Computed values

crystal, case, functional, remark, result
Ir(111)-(2×2) with 0.25 ML of O in fcc sites, "Cl atom (bonded to Ir of the surface) of reacted Cl2 (split into 2 × Cl (on Ir)), surface coverage 0.98 nm⁻²", r²SCAN ΔSCF on r²SCAN+rVV10 geometries, other products may be lower, Cl 2p3/2 core-electron binding energy (CEBE) from EF on a scale anchored to one measured line 196.81 eV
pristine ruthenium (0001) substrate, "Cl atom (bonded to Nb, and to 2 Ru of the surface; one of 2 alike) of intact adsorbed NbCl5, surface coverage 0.99 nm⁻²", RPBE ΔSCF on r²SCAN+rVV10 geometries, "its lab check passed, but had no case like this", Cl 2p3/2 core-electron binding energy (CEBE) from EF on a scale anchored to one measured line 198.88 eV
"Si(100)-(2×1), with one H on each dimer atom", "Cl atom (bonded to Ta; Cl-Ta 2.32 Å; one of 4 alike) of intact adsorbed TaCl5, coverage 0.85 per nm²", r²SCAN ΔSCF on r²SCAN+rVV10 geometries, "its lab check passed, but had no case like this", "EB(Cl 2p3/2) (adsorbate-free surface E_vac = 0, calibrated to one experimental line) 203.84 eV"
amorphous Al2O3 with 7.2 F per nm², "Cl atom (bonded to B) of intact adsorbed BCl3, coverage 0.90 per nm²", HSE06 ΔSCF on r²SCAN+rVV10 geometries, "its lab check passed, but had no case like this; one small patch, and a learned potential made the glass; the surface is metastable, as it has a lower form; partly dissociated, with a bond stretched by over 18%; at best metastable, as a reacted form is lower; a bond of the surface opens", "EB(Cl 2p3/2) (adsorbate-free surface E_vac = 0, calibrated to one experimental line) 205.61 eV"
pristine β-Si₃N₄(0001), "Cl atom (bonded to Si, and to Si of the surface; Cl-Si 2.20 Å, Cl-surface Si 2.26 Å; one of 2 alike) of intact adsorbed SiCl4, surface coverage 0.67 nm⁻²", r²SCAN ΔSCF on r²SCAN+rVV10 geometries, "its lab check passed, but had no case like this; the surface is metastable, as it has a lower form; at best metastable, as a reacted form is lower", "EB(Cl 2p3/2) (adsorbate-free surface E_vac = 0, calibrated to one experimental line) 206.62 eV"
α-cristobalite SiO₂(101) surface with 4.9 single silanol groups per nm², "Cl atom (in Cl3GeH2HfO3; bonded to Hf; accepting an H bond from O; one of 3 alike) of the adsorbed product of the step Ge-O-H* + HfCl4 → Ge-O-HfCl3* + HCl (earlier: GeCl4 binds at O-H and loses Cl as HCl, then H2O replaces the grafted group's Cl with OH, releasing HCl (three times)), surface coverage 0.61 nm⁻²", HSE06 ΔSCF on r²SCAN+rVV10 geometries, "its lab check passed, but had no case like this; the product may have lower forms", "EB(Cl 2p3/2) (adsorbate-free surface E_vac = 0, calibrated to one experimental line) 204.57 eV"
pristine molybdenum (110) substrate, "Cl atom (bonded to 3 Mo of the surface) of the adsorbed product of the step MoCl5 → MoCl4* + Cl*, surface coverage 0.89 nm⁻²", PBEsol ΔSCF on r²SCAN+rVV10 geometries, "its lab check passed, but had no case like this; the product may have lower forms", Cl 2p3/2 core-electron binding energy (CEBE) from EF on a scale anchored to one measured line 199.41 eV
hydroxylated m-HfO₂(1̄11) slab with 2.3 singly coordinated and 2.3 bridge-bonded OH groups per nm² of surface, "Cl atom (bonded to Hf of the surface; accepting an H bond from O) of reacted SiCl4 (split into Cl3Si (on Hf and O) and Cl (on Hf)), surface coverage 0.76 nm⁻²", PBEsol ΔSCF on r²SCAN+rVV10 geometries, "its lab check passed, but had no case like this; other products may be lower", "EB(Cl 2p3/2) (adsorbate-free surface E_vac = 0, calibrated to one experimental line) 202.81 eV"